transition-state theory on rev-vdW-DF2//r2SCAN+rVV10 (no better than guessing on published processes) predicts that the initial uptake of Si2H6 with no inhibitor on bare Si(100)-p(2x2) slab with buckled dimers compared with an amorphous Al2O3 slab terminated by 7.2 OH per nm² (10 Pa precursor partial pressure) (remark: this method missed its lab check on sticking probabilities; first steps on ideal surfaces, not a film's selectivity; one patch of a glass that a learned potential made; the limits are for a further step that takes 1 s or no time; the slab has a lower form; this approach missed its lab check on selectivity) has a lower limit of log10 of the uptake rate on bare Si over that on Al2O3 (500 °C) of 3.7, a lower limit of log10 of the uptake rate on bare Si over that on Al2O3 (600 °C) of 3.5, a upper limit of log10 of the uptake rate on bare Si over that on Al2O3 (500 °C) of 5.7 and a upper limit of log10 of the uptake rate on bare Si over that on Al2O3 (600 °C) of 5.1.